formula & symmetry & case & functional & remark & result \\
\hline
ordered ScSi$_{0.25}$Ge$_{0.75}$ & P-1, #2 & P-1 ordered phase, 50% dissimilar pairs & DFT (PBEsol) & - & mean atomic volume 18.4 A^3/atom \\
Zr$_{3}$PbC & Cmcm, #63 & - & DFT (PBEsol) & - & mean atomic volume 19.0 A^3/atom \\
NpAsS & P4/nmm & - & r2SCAN meta-GGA & - & magnetic moment 1.26 Bohr magnetons per atom \\
stannite-type copper zinc germanium selenide & - & pressure: 2 GPa & r2SCAN meta-GGA & - & relative volume change -2.699 % \\
TiRuAs$_{2}$O$_{8}$ & Amm2, #38 & - & r2SCAN meta-GGA & - & N(E) within ~0.4 eV of E$_{F}$ 0.328 states/eV per atom \\
Cu$_{2}$CdGeS$_{2}$Te$_{2}$ & P1, #1 & - & WC & doubtful: it includes the strain energy of another functional's geometry & E$_{form}$ -0.17 eV per atom \\
NiB$_{2}$SiO$_{6}$ & R-3, #148 & - & DFT (PBEsol) & doubtful & hole eff. mass (directional harmonic avg.) 7.559 m₀ \\
PtFe2Ni5 & Cmmm & - & r2SCAN-L & - & N(E) within ~0.2 eV of E$_{F}$ 0.947 states/eV per atom; spin polarisation in the vicinity of the Fermi level -66.68 %; max. atomic spin moment m$_{s}$ 2.966 μB \\
PbMg$_{4}$SSe$_{4}$ & R3m, #160 & - & MACE-MPA-0 (machine-learned potential) & without LO-TO splitting & highest Γ-point phonon frequency 324 cm⁻¹ \\
tellurite (tellurium dioxide) & - & pressure: 2 GPa & rev-vdW-DF2 & - & hole eff. mass (directional harmonic avg.) 0.808 m₀ \\
Ti$_{4}$MoRh$_{3}$ & P4/mmm, #123 & - & r2SCAN meta-GGA & - & N(E) within ~0.2 eV of E$_{F}$ 0.787 states/eV per atom \\
V$_{3}$Mo$_{2}$Cr$_{4}$ & P-3m1, #164 & [1-100]–[11-20] shear strain: +1.5% & DFT-LDA & - & N(E) within ~0.2 eV of E$_{F}$ 0.580 states/eV per atom \\
ordered ScTe$_{0.75}$Se$_{0.25}$ & Cmmm, #65 & uniaxial ε_[100] = +2.4%, ε$_{⊥}$ = 0 & PET-MAD-S 1.6 (machine-learned potential) & - & energy relative to the unstrained structure 4.629 meV per atom; uniaxial stress σ (positive in tension) 2.502 GPa \\
Rh$_{4}$Zn$_{3}$Sb & I4/mmm, #139 & - & PET-MAD-S 1.6 (machine-learned potential) & without LO-TO splitting & highest Γ-point phonon frequency 221 cm⁻¹ \\
KYNi$_{6}$O$_{8}$ & R-3, #148 & - & r2SCAN meta-GGA & - & calculated band gap on the k-point mesh, which may exceed the true gap (0 if below 0.1 eV) 0.00 eV \\
Y$_{5}$NiS$_{4}$ & I4/m, #87 & - & DFT-LDA & - & N(E) within ~0.2 eV of E$_{F}$ 0.593 states/eV per atom \\
MnRu$_{5}$Ga$_{4}$ & P4/mmm, #123 & - & optB86b-vdW & doubtful: it includes the strain energy of another functional's geometry & E$_{form}$ -0.23 eV per atom \\
Sn$_{2}$CdS$_{3}$ & I4/mmm, #139 & I4/mmm-ordered & HSE06 hybrid DFT & - & calculated E$_{g}$ 0.00 eV \\
K$_{2}$SrPbI$_{6}$ & Fm-3m, #225 & - & r2SCAN+D3(BJ) & doubtful: it includes the strain energy of another functional's geometry & E$_{form}$ -1.60 eV per atom \\
Cd$_{5}$ZnS$_{3}$Se$_{3}$ & P3m1, #156 & -2.25% equibiaxial strain in (10-10) & r2SCAN meta-GGA & - & hole eff. mass (directional harmonic avg.) 0.343 m₀; energy relative to the unstrained structure 7.000 meV per atom; mean biaxial stress (tension positive) -1.777 GPa \\
ordered Sn$_{0.4375}$Ge$_{0.4375}$Si$_{0.125}$ & P3m1, #156 & -3% equibiaxial strain in (10-10) & DFT (PBEsol) & - & mean atomic volume 26.3 A^3/atom \\
L21 GdAg$_{2}$In & - & - & vdW-DF-cx+U+SOC & - & calculated E$_{g}$ 0.00 eV \\
ZrSnS$_{2}$Se$_{2}$ & Cm, #8 & - & r2SCAN-L & - & N(E) within ~0.2 eV of E$_{F}$ 0.104 states/eV per atom \\
Y$_{2}$Co$_{5}$As$_{2}$ & P4/mmm, #123 & - & DFT-LDA & - & elastic modulus C$_{13}$ 120.2 GPa; elastic modulus C$_{33}$ 216.9 GPa; elastic modulus C$_{44}$ 78.82 GPa; max. atomic spin moment m$_{s}$ 0.389 μB; magnetocrystalline anisotropy per atom (positive favours an easy axis over an easy plane) -0.026 meV per atom; MCA energy density (+ easy axis, − easy plane) -0.291 MJ/m³ \\
Ag3HfF7 & Cm & +1.2% uniaxial strain along [100] & DFT-LDA & - & calculated E$_{g}$ 1.45 eV \\
CaHfPb2O6 & F-43m & - & DD-RSH-CAM & - & threshold energy for strong absorption (10 per micrometer) 5.949 eV; reflectance at 589 nm 12.53 %; refractive index at 589 nm 2.096; absorption index k at 589 nm 0.000; refractive index at 193 nm 3.422; absorption index k at 193 nm 1.082 \\
TaSn$_{2}$S$_{3}$Se$_{3}$ & P3m1, #156 & - & optB88-vdW & - & N(E) within ~0.2 eV of E$_{F}$ 0.273 states/eV per atom \\
PtCu3Al4 & Im-3m & - & MACE-MPA-0 (machine-learned potential) & - & E$_{form}$ -0.37 eV per atom \\
Mg$_{2}$AgAu$_{3}$Cu$_{10}$ & Cm, #8 & - & r2SCAN meta-GGA & - & E$_{form}$ 0.00 eV per atom \\
WAlO4 & Pmmm & - & DFT (PBEsol) & - & E$_{form}$ -2.37 eV per atom \\
NaHgPbSb & F-43m, #216 & - & LAK & - & mean atomic volume 31.1 A^3/atom \\
B$_{3}$AlP$_{3}$As & Pmm2, #25 & - & PET-OMat-S (machine-learned potential) & - & G$_{H}$ 85.33 GPa; Young's modulus E in the Hill approximation 206.9 GPa; ν$_{VRH}$ 0.212; Vickers hardness H$_{V}$ from an empirical formula 12.88 GPa; polycrystalline P-wave velocity 8.401 km s⁻¹; aggregate shear-wave velocity V$_{S}$ 5.077 km s⁻¹ \\